CuSbOS in R3m, at 8 GPa / SevenNet-0 (machine-learned potential) / lowest optical phonon at the zone centre (negative if imaginary) 63.04 cm⁻¹
LaYO3 in P3m1 / DFT (PBEsol) / lowest optical phonon at the zone centre (negative if imaginary) 119.6 cm⁻¹ / mean electronic relative permittivity 4.717 / long-wavelength refractive index (mean over directions) 2.172 / birefringence (extraordinary less ordinary index) -0.039
BaCaZr2O6 in Amm2 / rigid-ion Morse (force field) / lowest optical phonon at the zone centre (negative if imaginary) -67.86 cm⁻¹
In6PAs5 in Cm / MACE-MPA-0 (machine-learned potential) / lowest optical phonon at the zone centre (negative if imaginary) 45.06 cm⁻¹